the gas-phase ion-pair formation e⁻ + Al(OMe)2 → Al(OMe)⁺ + OCH3⁻ + e⁻ was studied in B2GP-PLYP-D3(BJ)//ωB97X-D3(BJ) (remark: not checked against measurements), where its 0 K thermochemical threshold energy equals 9.89 eV.

An In atom (bonded to 6 O; 2.72 Å from the defect) at interstitial H (charge -1; as a hydroxyl; nearest metals Zn at 2.5 Å, Zn at 2.6 Å, In at 2.7 Å, In at 2.9 Å and Zn at 2.9 Å) in a-In–Ga–Zn–O with cation ratio In:Ga:Zn = 2:1:3 was studied in HSE06 on r²SCAN geometries (remark: such values missed their lab check, which had only other elements; a learned potential made the glass; it may ionize in a larger cell; metals trap two of the electrons, and in HSE06 such forms are almost never as stable as charge +1), where its ¹¹⁵In C_Q equals -234 MHz.

Within PBE0-D3(BJ) on r²SCAN+rVV10 geometries, one H2 molecule in low-density SiO2 glass (at one cell's lowest site, centred 2.75 Å from the nearest atom of the undisturbed glass, closest contact H to O 2.54 Å) (remark: not checked against measurements; the glass is a bond-switching model) is found to have a gas insertion energy E_ins (w.r.t. the free gas, negative for binding) of -0.11 eV.

Within B2GP-PLYP-D3(BJ)//ωB97X-D3(BJ), the gas-phase dissociative ionization e⁻ + SiF(OMe)3 → Si(OMe)3 + F⁺ + 2 e⁻ (remark: not checked against measurements) is found to have a 0 K thermochemical threshold energy of 24.38 eV.

An O atom (bonded to 1 Ga and 2 Zn; 3.36 Å from the defect) at an O vacancy (charge 0; the missing O was bonded to 1 In, 1 Ga and 1 Zn; nearest metals Ga at 1.5 Å, Zn at 1.8 Å, In at 1.8 Å, In at 3.4 Å and Zn at 3.4 Å) in InGaZnO4 quenched into the amorphous state at 3 K ps⁻¹ was studied in HSE06 on r²SCAN geometries (remark: such values missed their lab check; a learned potential made the glass), where its C_Q(¹⁷O) equals 4.09 MHz.

a single F-for-O substitution in an amorphous oxide with cation composition In:Ga:Zn = 4:2:3 was studied in DD-PBE0 (remark: a learned potential made the glass; not checked against measurements; some of its traps are shallow in r2SCAN, and may ionise in a larger cell), where its σ[ε(+1/-1)], site-to-site equals 0.20 eV.

Within RPBE//r²SCAN+rVV10, H2O adsorbed on a full inhibitor layer of butylamine (bound by BuNH2 → C4H10N* + ½ H2; 2.5 per nm²) on bare Ru(0001) (1.57 nm² cell) (remark: r2SCAN+rVV10 missed its lab check on layers' densities and losses) is found to have a molecular E_ads, negative for exothermic adsorption of -0.04 eV.

Zr-doped wurtzite AlN with Zr on 18.8% of cation sites and charge-compensating vacancies on 6.25% of cation sites (stress-free, one quasi-random Al36Zr9N48 cell, uniform polarization reversal through the layered hexagonal structure) was studied in DFT (LDA) (remark: not checked against measurements), where its polarization switching barrier equals 76.1 meV per formula unit, its total energy change on polarization reversal with the dopant configuration frozen equals 7.2 meV per formula unit and its spontaneous polarization P_s (half the switched charge along c) equals 108.3 μC/cm².

Within a mean-field microkinetic model on rev-vdW-DF2 (worse than guessing on published processes), thermal ALD of NiSi2 on Si-terminated NiSi2(111) from NiCp(NO), then SiH2I2 (doses: 10 Pa for 2 s then 100 Pa for 10 s, with 5 s purges) (remark: this model missed its lab check; growth from the precursor alone may be false; the model has no sink for the precursor's carbon, so any that stays limits growth; some by-products' volatility is assumed; saturation is unsure, as dense layers rebuild the surface; no growth of NiSi2, with solid SiO2 favoured; that may be false, as this functional puts deposition too far uphill) is found to have a net number of Ni atoms deposited per unit area per cycle at 300 °C of 0.00 atoms/nm², a net number of Si atoms deposited per unit area per cycle at 300 °C of 0.00 atoms/nm², a net number of Ni atoms deposited per unit area per cycle at 400 °C of 0.00 atoms/nm² and a net number of Si atoms deposited per unit area per cycle at 400 °C of 0.0058 atoms/nm².

Within transition-state theory on PBE0-D3(BJ) on r²SCAN+rVV10 geometries, one NH3 molecule in a-SiOCN containing 11 at.% H (Si40O40N18C10H14 cell) (remark: not checked against measurements; the glass is a bond-switching model; may hold only below about 10^1 Pa; uncertain by an order of magnitude or more; a real film may be far more permeable) is found to have a base-10 logarithm of the dilute-gas permeability P in mol/(m s Pa) at 25 °C, median across 5 cells of -23.6.

the Mo vacancy on Al-terminated C2/m Al8Mo3(100) (ideal cut, lowest-energy termination, cell with β = 101°) was studied in DFT-PBEsol (remark: not checked against measurements), where its effective formation energy with chemical potentials set by the stoichiometric bulk crystal at 300 °C equals 0.39 eV.

Within r²SCAN+rVV10 + harmonic transition-state theory on rescaled rev-vdW-DF2 geometries and vibrations, inward N diffusion at Al(111) (2.0 N atoms/nm², from its most stable site on the surface to that up to 2.15 Å deep) (remark: a lower route may have been missed) is found to have a log₁₀ k (T = 200 °C, k in s⁻¹) of -0.5, a log₁₀ k (T = 300 °C, k in s⁻¹) of 1.9 and a log₁₀ k (T = 400 °C, k in s⁻¹) of 3.5.

Within binary-encounter-Bethe (BEB) theory on Hartree-Fock orbitals with an ωB97M-V threshold, gaseous As(CF3) (name: (trifluoromethyl)arsenic) (remark: not checked against measurements) is found to have an electron-impact total ionization cross section (TICS) at 10 eV of 0.0209 Å², an electron-impact total ionization cross section (TICS) at 12 eV of 0.418 Å², an electron-impact total ionization cross section (TICS) at 15 eV of 1.12 Å², an electron-impact total ionization cross section (TICS) at 20 eV of 2.18 Å², an electron-impact total ionization cross section (TICS) at 30 eV of 4.38 Å² and an electron-impact total ionization cross section (TICS) at 50 eV of 6.57 Å².

An S atom (bonded to H and C, and to Co of the surface) of intact adsorbed EtSH on adsorbate-free CoSi2(111) cut to expose an intact Si-Co-Si sandwich layer (coverage 0.91 per nm²) was studied in r²SCAN ΔSCF on r²SCAN+rVV10 geometries (remark: its lab check passed, but had no case like this), where its binding energy of the S 2p3/2 photoemission line (zero at the Fermi level, calibrated using one measured line) equals 163.55 eV.

Within HSE06 on r²SCAN+rVV10 geometries, ZrO2:Ge (Pca2₁, Ge on 6.25% of cation sites) ((111) film at -1% biaxial strain, one quasi-random Zr30Ge2O64 cell) (remark: not checked against measurements) is found to have a calculated energy band gap (counting any defect levels) of 5.4 eV.

Within HSE06 on r²SCAN+rVV10 geometries, rock salt AlN with Lu on 4.17% of the cation sites (stress-free, one quasi-random Al46Lu2N48 cell) (remark: this method missed its lab check) is found to have a calculated energy band gap (counting any defect levels) of 5.4 eV.